Simulation summary

compound & space group & case & method & remark & result \\
\hline
RhPtPd4 & - & (001) film, about 13 Å thick (on the ordered crystal's own axes), with Ag for the outermost Pd & DFT-HSE06 & doubtful & work function 4.51 eV \\
LaPtAlSi2 & I4mm & (100) surface, 13.0 Å film & DFT-HSE06 & - & N(E) within ~0.2 eV of EF 0.231 states/eV per atom \\
KCuO2 & Cmcm & (100)-oriented surface, 8.9 Å film & r2SCAN+D3(BJ)-ATM & - & conduction band minimum below the vacuum level 2.98 eV \\
PtSbAs & P2_1/c & (110)-oriented surface, 8.8 Å film & DFT-HSE06 & doubtful: it includes the strain energy of another functional's geometry & surface formation energy 1.27 J m-2 \\
Sr3LaFe4O12 & Im-3m & - & DFT-HSE06 & doubtful & spin polarization near the Fermi level 99.98 % \\
CaMg2InO & P4/mmm & - & SevenNet-0 (machine-learned potential) & - & ΔHf -1.05 eV/atom \\
Cd3HgTe4 & Amm2 & - & DFT-PBEsol & - & mixing enthalpy with respect to P42/mnm CdTe and P42/mnm HgTe 3.613 meV/atom \\
YRhGe & Pnma & (110) surface, 9.1 Å film & DFT (LDA) & doubtful: it includes the strain energy of another functional's geometry & surface formation energy 1.96 J m-2 \\